crystal & space group & case & theory & remark & result & experiment \\
\hline
cubic barium zirconium titanium oxide Ba$_2$ZrTiO$_6$ & Fm$\bar{3}$m, #225 & -0.5% [110] uniaxial strain & DFT (LDA) & doubtful & reciprocal of the direction-averaged inverse hole effective mass 1.158 m_0 & - \\
monoclinic scandium gallium oxide ScGaO$_3$ & C2/m, #12 & - & PET-OMat-S (machine-learned potential) & - & V/N 12.2 Å³ per atom & - \\
Ti5SnN6 & C2/m & - & DFT (LDA) & doubtful: it includes the strain energy of another functional's geometry & E$_f$ -1.79 eV atom⁻¹ & - \\
orthorhombic sodium cobalt chloride NaCoCl$_3$ & Cmcm, #63 & +0.8% (001) biaxial strain & DFT-PBEsol & - & lattice parameter along the a axis 3.586 angstrom; b-axis length 12.14 angstrom; c lattice constant 8.896 angstrom; calculated density 3.229 g cm⁻³; average nearest-neighbor distance ⟨d$_{NN}$⟩ 2.482 angstrom; min. Na–1NN distance 2.803 angstrom & - \\
monoclinic ruthenium arsenide RuAs$_4$ & P2$_1$/c, #14 & +2% biaxial strain in (100), no Poisson relaxation & DFT-PBE & - & E(ε) − E(0) 11.28 meV atom⁻¹; average of the two in-plane principal stresses (tension taken as positive) 4.543 GPa & - \\
orthorhombic NiSO$_3$ & Pnma, #62 & - & PBE+U & - & largest atomic spin magnetic moment 1.800 μ_B & - \\
trigonal gallium aluminum nitride GaAlN$_2$ & P3m1, #156 & ordering with P3m1 symmetry, 38% of pairs unlike & optB86b-vdW & doubtful: it includes the strain energy of another functional's geometry & energy relative to the P3m1 ordering with 25% unlike pairs 0.521 meV atom⁻¹ & - \\
NaCl-type silver iodide & - & - & GW (G0W0@PBE) & - & calculated energy band gap 1.54 eV & AgI (phase not stated): band gap = 2.8 eV (direct) \\
LuGaGe & P-6m2 & on the lattice of NdGaGe & DFT-PBEsol & - & DOS within ~0.2 eV of E$_F$ 0.483 states/eV per atom; mean Fermi speed 6.061 10⁵ m/s & - \\
cubic Ca-Au-Cd compound CaAu$_2$Cd & Fm$\bar{3}$m, #225 & constrained to the CaPd$_2$Cd lattice & DFT-PBEsol & - & calculated energy band gap 0.00 eV & - \\
cubic La3 N1 Pb1 & No. 221 & under 1 GPa pressure & DFT (r2SCAN) & - & calculated energy band gap 0.00 eV & - \\
hexagonal tungsten molybdenum sulfide WMoS$_4$ & P$\bar{6}$m2, #187 & -3% (0001) biaxial strain & PBE+D3(BJ) & - & lattice parameter along the a axis 3.056 angstrom; c lattice constant 12.22 angstrom; calculated density 6.854 g cm⁻³; average nearest-neighbor distance ⟨d$_{NN}$⟩ 2.385 angstrom; min. Mo–1NN distance 2.381 angstrom; maximum first-shell bond length around molybdenum 2.381 angstrom & - \\